DFT results

r2SCAN+rVV10 predicts that P-4m2 InGaP2(112) [zincblende (110)] on Fd-3m ZnGa2O4(110) has a W_sep of 1.34 J/m², a closest atomic contact across the interface of 1.98 Å and an interfacial dipole energy of -0.09 eV. r2SCAN+rVV10 predicts that P63/mmc BN(0001) on Fm-3m CeO2(111) has a W_sep of 0.38 J/m², a closest atomic contact across the interface of 1.55 Å and an interfacial dipole energy of 0.74 eV. r2SCAN+rVV10 predicts that a rhombohedral Bi2Se3 (0001)/tetragonal RbAgO (110) stack has a W_sep of 0.34 J/m², a closest atomic contact across the interface of 3.18 Å and an interfacial dipole energy of 1.67 eV. r2SCAN+rVV10 gives I4/m Ga2Te5(100) on R-3m TlSbTe2(0001) a W_sep of 0.36 J/m², a closest atomic contact across the interface of 3.24 Å and an interfacial dipole energy of 0.62 eV. r2SCAN+rVV10 predicts that a tetragonal InGaAs2 (112) [zincblende (110)]/cubic AlAs (110) stack has a W_sep of 1.73 J/m², a minimum atom–atom separation across the interface of 2.43 Å and a dipole at the interface of -0.03 eV. r2SCAN+rVV10 gives C2/m CoGe(110) on I41/amd ZrSiO4(110) (remark: this method failed a lab check: work of separation) a W_sep of 0.77 J/m². r2SCAN+rVV10 predicts that the Ir (111)/zircon-structured ZrSiO4 (100) interface (remark: this method failed a lab check: a work of adhesion's change between two substrates) has a W_sep of 1.09 J/m², a W_adh (upper limit 2 × metal surface energy) of 1.09 J/m² and a wetting angle θ of 129 °. r2SCAN+rVV10 gives a rhombohedral BaGeF6 (11-20)/zinc-blende AlSb (100) stack a W_sep of 0.31 J/m², a closest atomic contact across the interface of 2.00 Å and an interfacial dipole energy of -1.47 eV. r2SCAN+rVV10 gives I-42d CuBS2(101) on P2/c NiWO4(120) a W_sep of 0.78 J/m², a closest atomic contact across the interface of 1.42 Å and an interfacial dipole energy of 0.08 eV. r2SCAN+rVV10 gives a hexagonal Co (0001)/orthorhombic P (010) stack (remark: this method failed a lab check: work of separation) a W_sep of 2.01 J/m². r2SCAN+rVV10 gives a cubic Lu2O3 (110)/cubic InP (110) stack a W_sep of 0.75 J/m², a closest atomic contact across the interface of 2.19 Å and an interfacial dipole energy of -1.49 eV. r2SCAN+rVV10 gives a spinel Mg2GeO4 (110)/orthorhombic KNbO3 (010) stack a W_sep of 2.98 J/m², a closest atomic contact across the interface of 1.79 Å and an interfacial dipole energy of 0.99 eV. r2SCAN+rVV10 predicts that Pnma LaLuO3(001) on Fddd InOF(101) has a W_sep of 2.12 J/m², a closest atomic contact across the interface of 2.09 Å and an interfacial dipole energy of -1.36 eV. r2SCAN+rVV10 predicts that a rhombohedral BaTiO3 (11-20)/antifluorite K2Te (110) stack has a W_sep of 0.79 J/m², a closest atomic contact across the interface of 2.70 Å and an interfacial dipole energy of 0.17 eV. r2SCAN+rVV10 gives an orthorhombic Na2S5 (011)/orthorhombic ZnGeN2 (010) stack a W_sep of 0.57 J/m², a closest atomic contact across the interface of 1.72 Å and an interfacial dipole energy of -1.15 eV. r2SCAN+rVV10 predicts that a rhombohedral KNdS2 (10-14)/tetragonal Ba3In2O6 (001) stack has a W_sep of 1.28 J/m², a closest atomic contact across the interface of 2.36 Å and an interfacial dipole energy of 1.63 eV. r2SCAN+rVV10 gives the W (110)/β-NaFeO2-structured MgSiN2 (010) interface (remark: this method failed its lab check) a W_sep of 2.46 J/m², a W_adh (upper limit 2 × metal surface energy) of 2.46 J/m² and a wetting angle θ of 112 °. r2SCAN+rVV10 predicts that the Pd (001)/ZrO2 (210) (polar orthorhombic hafnia type) interface (remark: this method failed a lab check: a work of adhesion's change between two substrates) has a W_sep of 1.45 J/m², a W_adh (upper limit 2 × metal surface energy) of 1.45 J/m² and a wetting angle θ of 108 °. r2SCAN+rVV10 gives a FeB-type ZrGe (110)/cubic LiBr (100) stack (remark: this method failed a lab check: work of separation) a W_sep of 0.42 J/m². r2SCAN+rVV10 gives NiAl(110) on CaTiO3(100) (orthorhombic perovskite structure) (remark: this method failed a lab check: a work of adhesion's change between two substrates) a W_sep of 0.95 J/m², a W_adh (upper limit 2 × metal surface energy) of 0.95 J/m² and a wetting angle θ of 122 °. r2SCAN+rVV10 predicts that Fm-3m KCl(100) on P4/nmm SnO(001) has a W_sep of 0.17 J/m², a closest atomic contact across the interface of 3.76 Å and an interfacial dipole energy of -0.27 eV. r2SCAN+rVV10 predicts that Cmcm ZrSi(111) on P3121 Se(10-10) (remark: this method failed a lab check: work of separation) has a W_sep of 1.80 J/m². r2SCAN+rVV10 predicts that a hexagonal MgTe (11-20)/cubic HfO2 (110) stack has a W_sep of 1.00 J/m², a closest atomic contact across the interface of 1.93 Å and an interfacial dipole energy of 2.59 eV. r2SCAN+rVV10 predicts that P63/mmc AuSn(10-11) on I4/mmm WSi2(001) has a W_sep of 2.15 J/m², a closest atomic contact across the interface of 2.51 Å and a contact potential difference Φ(film) − Φ(substrate) of 0.02 eV. r2SCAN+rVV10 predicts that P4/nmm TaMoN(001) on C2/m Ni3Sn4(001) has a W_sep of 1.71 J/m², a closest atomic contact across the interface of 2.04 Å and a contact potential difference Φ(film) − Φ(substrate) of -1.79 eV. r2SCAN+rVV10 predicts that a tetragonal BaTiO3 (100)/orthorhombic Cs2S3 (010) stack has a W_sep of 0.72 J/m², a closest atomic contact across the interface of 2.64 Å and an interfacial dipole energy of 2.60 eV. r2SCAN+rVV10 gives Fm-3m Co2FeAl(110) on Pm-3m TiRe(110) a W_sep of 4.99 J/m², a closest atomic contact across the interface of 2.50 Å and a contact potential difference Φ(film) − Φ(substrate) of 0.13 eV. r2SCAN+rVV10 predicts that a tetragonal Cu2ZnGeSe4 (001)/tetragonal PdSe (001) stack has a W_sep of 0.86 J/m², a closest atomic contact across the interface of 2.40 Å and an interfacial dipole energy of -0.29 eV. r2SCAN+rVV10 predicts that P63/mmc Ta2AlC(0001) on Cmcm SnSe(111) (remark: this method failed a lab check: work of separation) has a W_sep of 3.01 J/m². r2SCAN+rVV10 gives a hexagonal Zr (0001)/trigonal Sb2Te (0001) stack a W_sep of 1.75 J/m², a closest atomic contact across the interface of 2.83 Å and a contact potential difference Φ(film) − Φ(substrate) of -0.04 eV. r2SCAN+rVV10 gives an orthorhombic HfSi (210)/cubic ScB12 (100) stack a W_sep of 3.39 J/m², a closest atomic contact across the interface of 2.01 Å and a contact potential difference Φ(film) − Φ(substrate) of -0.88 eV. r2SCAN+rVV10 predicts that P21/m ZrTe3(001) on R-3m CuFeO2(01-12) (remark: this method failed a lab check: work of separation) has a W_sep of 0.46 J/m².